Calculated properties

At the RPBE//r2SCAN+rVV10 level, W(110) slab, initially bare, with F surface coverage of 28.3 atoms per square nanometre (0.85 nm² cell) (remark: a rebuilt layer, which a real surface needn't reach; r2SCAN+rVV10 missed its lab check on level shifts) shows a Φ of 5.28 eV and a work function shift with respect to the unmodified surface of 0.63 eV. According to rev-vdW-DF2, C₂H₅-covered Al/Sc-terminated Al₃Sc(111) (1.16 nm² cell) has a work function at a coverage of 5.2 per nm² of 3.27 eV, a mean net charge per adsorbate from Bader analysis, coverage 5.2 per nm² of -0.75 e, a work function at a coverage of 6.0 per nm² of 3.36 eV, a mean net charge per adsorbate from Bader analysis, coverage 6.0 per nm² of -0.74 e, a work function at a coverage of 6.9 per nm² of 3.41 eV and a mean net charge per adsorbate from Bader analysis, coverage 6.9 per nm² of -0.74 e. At the rev-vdW-DF2 level, an adlayer of atomic Rh on Si-terminated MnP-type RhSi(011) (axes b < a < c) (1.58 nm² cell) (remark: lies above a mixture of thinner and denser layers in rev-vdW-DF2) shows a work function at a coverage of 2.5 per nm² of 4.73 eV, a mean net charge per adsorbate from Bader analysis, coverage 2.5 per nm² of -0.50 e, a work function at a coverage of 5.1 per nm² of 4.65 eV and a mean net charge per adsorbate from Bader analysis, coverage 5.1 per nm² of -0.53 e. According to r2SCAN+rVV10, a single Ir adatom on suspended graphene with a tetravacancy made by removing one C atom and its three neighbours, each of its 6 edge atoms terminated by one H (where it lands, in a periodic sheet of 74 atoms) has a work function of the atom-bearing side of 4.19 eV. According to rev-vdW-DF2, N/Ti-terminated TiN(100) with an adlayer of C atoms (1.07 nm² cell) (remark: the surface itself rearranges) has a work function at a coverage of 5.6 per nm² of 4.98 eV, a mean net charge per adsorbate from Bader analysis, coverage 5.6 per nm² of -0.27 e, a work function at a coverage of 9.3 per nm² of 5.39 eV, a mean net charge per adsorbate from Bader analysis, coverage 9.3 per nm² of -0.29 e, a work function at a coverage of 11.2 per nm² of 4.79 eV and a mean net charge per adsorbate from Bader analysis, coverage 11.2 per nm² of -0.39 e. According to PBEsol on rescaled r2SCAN geometries, a freestanding 0.7 nm thick membrane with (001) surface orientation, made of Ni₂Si (Pnma, no. 62) (12 atomic layers, both faces Ni-terminated and cut 0.64 Å above the next Si layer) (remark: this method missed its lab check on elements' work functions) has a work function Φ of 4.81 eV. According to rev-vdW-DF2, BH(ads) on Ru(101̄1) (0.93 nm² cell) has a work function at a coverage of 9.7 per nm² of 5.46 eV, a mean net charge per adsorbate from Bader analysis, coverage 9.7 per nm² of -0.04 e, a work function at a coverage of 11.9 per nm² of 5.29 eV, a mean net charge per adsorbate from Bader analysis, coverage 11.9 per nm² of -0.03 e, a work function at a coverage of 15.1 per nm² of 5.52 eV and a mean net charge per adsorbate from Bader analysis, coverage 15.1 per nm² of 0.00 e. At the RPBE on rescaled r2SCAN geometries level, a free-standing [100] nanowire (d = 1.21 nm) of Rh (Fm3̄m, no. 225) (32 atoms per repeat) (remark: this method missed its lab check on elements' work functions) shows a work function Φ of 4.40 eV. At the rev-vdW-DF2//r2SCAN+rVV10 level, Al(100) slab, initially bare, with F surface coverage of 3.1 atoms per square nanometre (1.27 nm² cell) (remark: a rebuilt layer, which a real surface needn't reach; r2SCAN+rVV10 missed its lab check on level shifts) shows a Φ of 4.64 eV and a work function shift with respect to the unmodified surface of 0.20 eV. According to RPBE on rescaled r2SCAN geometries, a free-standing [100] nanowire (d = 0.44 nm) of TaAs (I4₁md, no. 109) (3 atoms per repeat, as TaAs2) (remark: this method missed its lab check on elements' work functions; the relaxation wasn't fully converged) has a work function Φ of 4.24 eV. According to r2SCAN+rVV10, pseudomorphic Ir on Au(110) (3 monolayers) (remark: two layers have merged into one denser, buckled layer) has a Φ of 5.44 eV, a minimum first-layer–substrate Au distance of 2.78 Å, a mean Bader charge per first-layer atom of 0.06 e, an absolute Hirshfeld spin moment per atom of the top layer of 0.00 Bohr magnetons and a first moment of the top layer's d-projected DOS relative to EF of -2.49 eV. At the rev-vdW-DF2 level, an adlayer of acac on Si-terminated PtSi(011) (axes b < a < c) (1.58 nm² cell, acac: acetylacetonate) (remark: lies above a mixture of thinner and denser layers in rev-vdW-DF2) shows a work function at a coverage of 3.2 per nm² of 3.83 eV and a mean net charge per adsorbate from Bader analysis, coverage 3.2 per nm² of -1.05 e. According to rev-vdW-DF2, an adlayer of CO on Si-terminated TiSi₂(111) in the C54 phase (1.36 nm² cell) (remark: the surface itself rearranges) has a work function at a coverage of 8.8 per nm² of 5.67 eV, a mean net charge per adsorbate from Bader analysis, coverage 8.8 per nm² of -0.44 e, a work function at a coverage of 11.0 per nm² of 5.54 eV, a mean net charge per adsorbate from Bader analysis, coverage 11.0 per nm² of -0.48 e, a work function at a coverage of 13.2 per nm² of 5.29 eV and a mean net charge per adsorbate from Bader analysis, coverage 13.2 per nm² of -0.59 e. At the rev-vdW-DF2 level, an adlayer of Cp on Ni/Si-terminated NiSi(010) (axes b < a < c) (1.73 nm² cell) (remark: a forced packing, past saturation) shows a work function at a coverage of 5.2 per nm² of 3.69 eV and a mean net charge per adsorbate from Bader analysis, coverage 5.2 per nm² of -0.66 e. At the r2SCAN+rVV10 level, a full inhibitor layer of aniline (bound by aniline → C6H6N* + ½ H2) on bare Cu(111) (1.48 nm² cell, 5.4 molecules per nm²) (remark: the full layer is unfavourable at 200 °C and 100 Pa) shows a Φ of 3.88 eV. At the RPBE on rescaled r2SCAN geometries level, a free-standing [111] nanowire (d = 0.98 nm) of CoSi (P2₁3, no. 198) (54 atoms per repeat, as Co27Si27) (remark: this method missed its lab check on elements' work functions; partly reconstructed from the ideal cut) shows a work function Φ of 4.56 eV. According to r2SCAN+rVV10, an inhibitor layer of acetic acid (bound by AcOH → C2H3O2* + ½ H2) on Co (0001), bare (1.47 nm² cell, 0.7 molecules per nm²) has a Φ of 4.55 eV. According to rev-vdW-DF2, CH₂CHCH₂ adlayer on the Si-terminated CoSi₂ (111) facet (1.12 nm² cell) (remark: the surface itself rearranges; the thin slab's top layer has slid) has a work function at a coverage of 8.1 per nm² of 4.28 eV and a mean net charge per adsorbate from Bader analysis, coverage 8.1 per nm² of -0.62 e. At the r2SCAN meta-GGA level, a free-standing 1.66 nm diameter [110] nanowire of NiSi2 (Fm-3m) (63 atoms per repeat, as Ni21Si42) (remark: this method missed its lab check on elements' work functions) shows a work function Φ of 4.77 eV. According to rev-vdW-DF2, CO(ads) on Mo(111) (1.2 nm² cell) (remark: the surface itself rearranges; at best metastable in rev-vdW-DF2; lies above a mixture of thinner and denser layers in rev-vdW-DF2) has a work function at a coverage of 18.3 per nm² of 5.73 eV and a mean net charge per adsorbate from Bader analysis, coverage 18.3 per nm² of -0.57 e. At the rev-vdW-DF2 level, OH adlayer on the Al-terminated Al₃Ti (110) facet (1.4 nm² cell) (remark: the surface itself rearranges; lies above a mixture of thinner and denser layers in rev-vdW-DF2) shows a work function at a coverage of 6.4 per nm² of 3.40 eV, a work function at a coverage of 8.6 per nm² of 3.07 eV and a mean net charge per adsorbate from Bader analysis, coverage 8.6 per nm² of -0.93 e. At the rev-vdW-DF2 level, the CH* adlayer on Sc–Si-terminated ScSi(010) (axis lengths c < a < b) (1.16 nm² cell) (remark: the program warned about an electronic state) shows a work function at a coverage of 0.9 per nm² of 3.07 eV, a mean net charge per adsorbate from Bader analysis, coverage 0.9 per nm² of -1.71 e, a work function at a coverage of 3.4 per nm² of 3.48 eV, a mean net charge per adsorbate from Bader analysis, coverage 3.4 per nm² of -1.62 e, a work function at a coverage of 5.2 per nm² of 3.54 eV and a mean net charge per adsorbate from Bader analysis, coverage 5.2 per nm² of -1.71 e. At the PBEsol on rescaled r2SCAN geometries level, a free-standing [110] nanowire (d = 1.52 nm) of Au (Fm3̄m, no. 225) (30 atoms per repeat) (remark: this method missed its lab check on elements' work functions) shows a work function Φ of 5.24 eV. According to rev-vdW-DF2//r2SCAN+rVV10, Pt(111) slab, initially bare, with H surface coverage of 11.2 atoms per square nanometre (0.80 nm² cell) (remark: r2SCAN+rVV10 missed its lab check on level shifts; r2SCAN+rVV10's magnetism here may be an artefact) has a Φ of 5.43 eV and a work function shift with respect to the unmodified surface of -0.50 eV.